Computed values

crystal  space group  system  theory  lattice thermal conductivity along c at 300 K by the Boltzmann equation in HSE06 [W/(m K)]
SrGaH5  Pnma  temperature: 300  HSE06  1.11
AlBiTeO₆  P312, No. 149  temperature: 300  HSE06  4.84
double perovskite WZnBa₂O₆  -  temperature: 300  HSE06  3.98
Sn₂La₂O₇  Fd-3m, No. 227  temperature: 300  HSE06  6.47